Calculated properties

When Sb_Se (site 2 of 5) in ordered Cd0.75Zn0.25Se0.625Te0.375 (space group P3m1) (1 in 15) is calculated with AM05 (remark: doubtful), the total spin moment per cell is 0.369 μ_B and the highest spin magnetic moment among all atomic sites is 0.105 μ_B.
We ran r2SCAN+SOC on the (101) surface of TaSn2 (space group I4/mcm) (4.3 Å film) (remark: doubtful: the cells may differ in a second way, such as a distortion that only some of them made, so their differences needn't come from the stated change) and found that its surface energy is 1.0 J/m^2.
When the (110) surface of Al4Co5Ta (space group P4/mmm) (7.9 Å film) is calculated with mBEEF (remark: doubtful: it includes the strain energy of another functional's geometry), the surface energy is 2.7 J/m^2.
When the (110) surface of AgNiCo2 (space group P4mm) (7.3 Å film) is calculated with DFT (PBEsol), the WF is 4.7 eV.
When Zr_Ti in ordered inverse spinel magnesium orthotitanate (1 in 4) is calculated with SevenNet-0+D3(BJ) (machine-learned potential), the substitution energy is -0.2 eV.
When ordered CsRbAgP0.5As0.5 (space group Pm) is calculated with r2SCAN meta-GGA (remark: doubtful), the average electron effective mass is 0.37 mₑ.
When In2TeMoO8 (space group Cmmm) is calculated with HSE06 hybrid DFT (remark: doubtful: the cell's symmetry or starting geometry may have kept it from a lower structure), the calculated band gap is 0.7 eV.
We ran HISS on neutral Va_Ca in Au7Ca (space group Fm-3m) (32-atom cell) and found that its near-Fermi-level density of states (DOS, window half-width ≈ 0.4 eV) is 0.286 states/eV per atom.
When the (100) surface of ZnAuFe (space group P4/nmm) (11.8 Å film) is calculated with HSE12s, the magnetic moment per atom is 1.0 Bohr magnetons per atom.
We ran SevenNet-l3i5 (machine-learned potential) on FeSeO4 (iron(II) selenate) (space group Pmn2_1) (remark: not the ground state; without LO-TO splitting) and found that its maximum zone-center phonon frequency (no LO-TO splitting) is 861 cm^-1.
When ordered Cd0.5Hg0.5S0.5Te0.5 (space group R3m) is calculated with HSE06 hybrid DFT, the calculated occupied-unoccupied gap is 0.000 eV.
When Ga3Co2Sc (space group Cmcm) is calculated with r2SCAN meta-GGA, the bulk modulus B is 130 GPa.
When the (100) surface of Zn3SSe2 (space group I-4m2) (7.8 Å film) is calculated with DFT (PBEsol), the ionization potential (IP) is 5.8 eV.
When Li_Ag (site 1 of 3) in ordered SrAg2Sn0.5Ge1.5 (space group C222) (1 in 12) is calculated with r2SCAN+rVV10+SOC, the near-Fermi-level density of states (DOS, window half-width ≈ 0.4 eV) is 0.404 states/eV per atom.
We ran HSE06 hybrid DFT on the (010) surface of B3PAsSb (space group Cm) (5.1 Å film) (remark: doubtful) and found that its WF is 5.7 eV.
When the (11-20) surface of Zr2In (space group P63/mmc) (10.0 Å film) is calculated with DFT (PBEsol), the near-Fermi-level density of states (DOS, window half-width ≈ 0.2 eV) is 1.221 states/eV per atom.
We ran HSE06 hybrid DFT on Nb_Sc in InPt2ScSr (space group I-4m2) (1 in 5) and found that its substitution energy is 2.0 eV.
When Pd_Rh (11-fold site) in Rh5TiAs (space group P4/mmm) (1 in 20) is calculated with DFT (PBEsol) (remark: doubtful: the average over energy may be far from the value at the Fermi level itself, and can even change the other way), the near-Fermi-level density of states (DOS, window half-width ≈ 0.4 eV) is 0.782 states/eV per atom.
We ran DFT-LDA on a neutral Ir vacancy in IrAlF6 (space group R-3) (32-atom cell) and found that its total spin moment per cell is 3 μ_B and its highest spin magnetic moment among all atomic sites is 0.611 μ_B.
When the (010) surface of Ag2GeTe3 (space group Cmc2_1) (7.6 Å film) is calculated with PBEsol+D3(BJ), the electron affinity (EA) is 4.4 eV.
When a (100) film of NbNi8 (about 11 Å thick ({110} on the underlying cubic axes), with Pd for the outermost Ni) is calculated with r2SCAN meta-GGA, the near-Fermi-level density of states (DOS, window half-width ≈ 0.2 eV) is 0.898 states/eV per atom, the spin polarisation in the vicinity of the Fermi level is -55.06 % and the highest spin magnetic moment among all atomic sites is 0.571 μ_B.
When S substituting for N (site 1 of 3) in YScN2 (space group C2) (1 in 24) is calculated with HSE06 hybrid DFT, the substitution energy is 0.1 eV.
When the (100) surface of Rh2Ca2Sb (space group C2/c) (9.6 Å film) is calculated with optPBE-vdW (remark: doubtful: it includes the strain energy of another functional's geometry), the surface energy is 1.2 J/m^2.
When the (001) surface of CoGa2 (space group Cmcm) (17.2 Å film) is calculated with HSE06 hybrid DFT, the near-Fermi-level density of states (DOS, window half-width ≈ 0.2 eV) is 0.279 states/eV per atom.